First-principles data

GaAs, Ta in an interstitial position, charge +2, spin 3/2, about Td symmetry, nucleus: As with 4 Ga at 2.45 to 2.46 Å, 6.34 Å from the atom with the most spin, mean of 24 alike / DD-PBE0 on HSE06 geometries / arsenic-75 quadrupolar coupling constant CQ 6.89 MHz / net unpaired spin inside the atomic Voronoi polyhedron 0.004 electrons